Calculations on wurtzite lithium fluoride with PBEsol yield a lowest optical phonon at the zone centre (negative if imaginary) of 146.6 cm⁻¹. With PBE, we obtain for CsCl-type TiRu (-0.8% biaxial strain parallel to (110)) a lowest optical phonon at the zone centre (negative if imaginary) of 217.4 cm⁻¹. With MACE-MPA-0 (machine-learned potential), we obtain for W₄GaAlC₂ [P6̄m2] a lowest optical phonon at the zone centre (negative if imaginary) of 53.51 cm⁻¹. Calculations on Ga2PAs [P-4m2] (on the lattice of In2PAs) with GFN1-xTB (tight binding) yield a lowest optical phonon at the zone centre (negative if imaginary) of 81.93 cm⁻¹. With PET-OMat-S (machine-learned potential), we obtain for a sheet of NiO (+1% biaxial strain in its plane) a lowest optical phonon at the zone centre (negative if imaginary) of 273.6 cm⁻¹. With r2SCAN, we obtain for HfN [P63/mmc] a lowest optical phonon at the zone centre (negative if imaginary) of 141.2 cm⁻¹. Calculations on α-tungsten carbide with PBE yield a lowest optical phonon at the zone centre (negative if imaginary) of 578.1 cm⁻¹. Calculations on Au3Cu3Sn5Sb [P3m1] with MACE-MPA-0 (machine-learned potential) yield a lowest optical phonon at the zone centre (negative if imaginary) of 27.51 cm⁻¹. Calculations on ScCuOTe [Pmm2] (+3% biaxial strain parallel to (001)) with SevenNet-l3i5 (machine-learned potential) yield a lowest optical phonon at the zone centre (negative if imaginary) of 37.03 cm⁻¹. With PBE, we obtain for layered perovskite Li₂SrTa₂O₇ [I4/mmm] ((001)-plane biaxial strain: +2.4%, cell clamped out of plane) a lowest optical phonon at the zone centre (negative if imaginary) of -104.9 cm⁻¹. Calculations on ordered AlP₀.₃₇₅As₀.₆₂₅ [P2] with MACE-MPA-0+D3(BJ) (machine-learned potential) yield a lowest optical phonon at the zone centre (negative if imaginary) of 91.66 cm⁻¹. Calculations on strontium zirconate [P4/mbm] with PBEsol yield a lowest optical phonon at the zone centre (negative if imaginary) of 21.32 cm⁻¹, a mean electronic relative permittivity of 4.681, a long-wavelength refractive index (mean over directions) of 2.163 and a birefringence (extraordinary less ordinary index) of 0.017. With PBEsol, we obtain for PbGeC₂ [P4̄m2] a lowest optical phonon at the zone centre (negative if imaginary) of 134.2 cm⁻¹. Calculations on Cu₂ScGaO₄ [P3̄m1] (P = 3 GPa) with MACE-MPA-0 (machine-learned potential) yield a lowest optical phonon at the zone centre (negative if imaginary) of 45.62 cm⁻¹. Calculations on ordered W₀.₅Mo₀.₅O₂ [P6̄m2] with PBE+D3(BJ) yield a lowest optical phonon at the zone centre (negative if imaginary) of 24.29 cm⁻¹. With PBEsol, we obtain for AsTe [Fm3̄m] (+1% biaxial strain parallel to (001)) a lowest optical phonon at the zone centre (negative if imaginary) of 143.7 cm⁻¹. With PBE+D3(BJ), we obtain for γ-GaSe [R3m] (-0.75% biaxial strain in the (0001) plane) a lowest optical phonon at the zone centre (negative if imaginary) of 55.07 cm⁻¹. Calculations on ordered Sc₀.₇₅Al₀.₂₅N [P4̄3m] (uniaxial strain ε = -1.5% along [110]) with PBEsol yield a lowest optical phonon at the zone centre (negative if imaginary) of 214.9 cm⁻¹. Calculations on Cd₂ZnS₂Se [I4̄m2] (-1% biaxial strain parallel to (001)) with PET-OMat-S (machine-learned potential) yield a lowest optical phonon at the zone centre (negative if imaginary) of 42.96 cm⁻¹. With PET-OMat-S (machine-learned potential), we obtain for La2RuFeSi2 [P-4m2] a lowest optical phonon at the zone centre (negative if imaginary) of 87.81 cm⁻¹. With r2SCAN, we obtain for ZrNbCN [P4/mmm] (uniaxially strained by -1.5% along [001], zero transverse strain) a lowest optical phonon at the zone centre (negative if imaginary) of 200.7 cm⁻¹. With rigid-ion Morse (force field), we obtain for BaSrZr₂O₆ [Fm3̄m] a lowest optical phonon at the zone centre (negative if imaginary) of -67.96 cm⁻¹. With LDA, we obtain for CsO [Immm] a lowest optical phonon at the zone centre (negative if imaginary) of 77.48 cm⁻¹. Calculations on ordered InSe₀.₇₅S₀.₂₅ [P3m1] with LDA yield a lowest optical phonon at the zone centre (negative if imaginary) of 17.47 cm⁻¹. With MACE-MPA-0 (machine-learned potential), we obtain for Ta₈C₅ [R3̄m] a lowest optical phonon at the zone centre (negative if imaginary) of 108.1 cm⁻¹. With PBE, we obtain for MgZn₃Bi₂S [P4/mmm] a lowest optical phonon at the zone centre (negative if imaginary) of -141.9 cm⁻¹. With MACE-MPA-0 (machine-learned potential), we obtain for RuTaO₄ [Cmmm] a lowest optical phonon at the zone centre (negative if imaginary) of -72.04 cm⁻¹. Calculations on barium zirconate [I4/mcm] (uniaxially strained by -1.5% along [001], zero transverse strain) with PBEsol yield a lowest optical phonon at the zone centre (negative if imaginary) of -58.50 cm⁻¹. With bond-order (force field), we obtain for ordered CdSe₀.₅Te₀.₅ [P3m1] (+1.6% biaxial strain parallel to (0001)) a lowest optical phonon at the zone centre (negative if imaginary) of 56.53 cm⁻¹. Calculations on rhombohedral molybdenum disulfide (uniaxially strained by +3.6% along [112̄0], zero transverse strain) with GFN1-xTB (tight binding) (remark: doubtful: it relaxed to a cell whose proportions differ from the given one's by over 8%) yield a lowest optical phonon at the zone centre (negative if imaginary) of 226.6 cm⁻¹. With r2SCAN, we obtain for ordered Mg₀.₈₇₅Zn₀.₁₂₅Se [Cmmm] a lowest optical phonon at the zone centre (negative if imaginary) of 62.08 cm⁻¹. Calculations on GaAl₂BN₄ [P6̄m2] with MACE-MPA-0+D3(BJ) (machine-learned potential) (remark: doubtful: it relaxed to a cell whose proportions differ from the given one's by over 8%) yield a lowest optical phonon at the zone centre (negative if imaginary) of -364.0 cm⁻¹.